Compound & System & Functional & Remark & Initial-state chemical shift of the O 1s binding energy from its mean in the defect-free film [eV] & Initial-state contribution to the O 1s binding energy shift, referenced to the same atom with no defect present [eV] \\
\hline
low-density a-InGaZnO$_4$ model with ρ = 5.24 g·cm⁻³ & O atom (bonded to 1 In and 2 Ga; 2.88 Å from the defect) at an O vacancy holding one H (charge -1; as H on metal; the missing O was bonded to 2 In and 1 Ga; nearest metals Ga at 1.8 Å, In at 2.2 Å, In at 2.5 Å, Ga at 3.2 Å and In at 3.5 Å) & r2SCAN & not checked against measurements; a learned potential made the glass; metals trap two of the electrons, and in HSE06 such forms are almost never as stable as charge +1; includes a lasting rearrangement of the glass; without the cell's charged background, about 0.2 eV higher per unit of positive charge; with the core hole its sign may differ & 0.26 & 0.16 \\